vapor-phase ligand metathesis of InH2F with SiH4 giving InH3 and SiH3F by ωB97X-D3(BJ) -> In-H distance (new bond in the first product) 1.72 Å, In-H Mayer bond order (new bond in the first product) 0.96, Hirshfeld charge on the In in the first product 0.45 e, Si-F distance (new bond in the second product) 1.61 Å, Si-F Mayer bond order (new bond in the second product) 1.06, Hirshfeld charge on the Si in the second product 0.43 e